DFT results

Calculations on 39R-SiC with DFT (PBEsol) yield a length of lattice vector a of 3.081 Å, a cell length c of 98.24 Å, a mass per unit volume of 3.216 g cm⁻³, a mean nearest-neighbour distance of 1.886 Å, a smallest first-neighbour distance of carbon of 1.885 Å and a maximum first-shell bond length around carbon of 1.895 Å. In the lab, it shows a = 3.08, c = 83.1 Å (33R). In the lab, SiC (hexagonal, P63mc) shows a density of 3.21 g/cm³ (293 K). With PET-OMAD-S (machine-learned potential), we obtain for a two-dimensional (2D) nanosheet of GeBi2Te4 a lowest Γ-point phonon frequency excluding acoustic modes (imaginary reported as negative) of 29.66 cm-1. Calculations on ordered BaHf0.5Zr0.5O3 (P4/mmm) (pressurized to 3 GPa) with GLLB-SC (remark: doubtful: the result may have an error that comes from the set-up or the analysis) yield a CBM effective mass of 0.56 m_e. With PBE+D3(BJ), we obtain for a sheet of Sb4S3SeTe2 (+2.4% uniaxial strain in its plane, at right angles to a shortest lattice vector, other dimensions held) (remark: doubtful) an E_vac − E_VBM of 5.13 eV. With PBE+D3(BJ), we obtain for NaLiH2 (P4/mmm) (-2% biaxial strain in the (001) plane) a CBM effective mass of 0.46 m_e. With WC, we obtain for a two-dimensional (2D) nanosheet of Sb2SeTe2 (+0.75% uniaxial strain along the shortest lattice vector) (remark: doubtful) an electron affinity (EA) of 4.11 eV. Calculations on orthorhombic W2C with AM05 yield a formation energy per atom of -0.07 eV per atom. In the lab, W2C (P-3m1) shows a formation enthalpy of -26.4 kJ/mol (298 K). Calculations on AgV2Sb3 (P-4m2) with r2SCAN meta-GGA yield a formation energy per atom of 0.02 eV per atom. With GW (G₀W₀@PBEsol), we obtain for HfTi3O8 (C222) (-3% biaxial strain in the (001) plane) a computed minimum vertical band gap of 3.756 eV. With DFT (PBEsol), we obtain for Pr2AuO4 (I4/mmm) a formation energy per atom of -2.47 eV per atom. Calculations on CsAg3O2 (P-3m1) with r2SCAN meta-GGA yield a computed minimum vertical band gap of 1.676 eV. With r2SCAN meta-GGA, we obtain for ordered CdSe0.25Te0.75 (P-4m2) a volume of 33.7 A^3/atom. With DFT (PBE), we obtain for hexagonal BaVSe3 (P63/mmc) (under biaxial strain of -3% in the (0001) plane) an out-of-plane strain ε_⊥ for the (0001) orientation of 2.006 %. Calculations on Ti5Nb2C3N4 (R3m) (pressurized to 16 GPa) with DFT (PBE) yield a computed E_gap of 0.00 eV. Calculations on Zn2Re2O7 (Fd-3m) with DFT (PBEsol) yield a volume of 11.6 A^3/atom. With DFT (PBEsol), we obtain for ordered InP0.5As0.5 (P-4m2) (+2% uniaxial strain parallel to [001]) (remark: without LO-TO splitting) an ω_max(Γ) of 293 cm-1.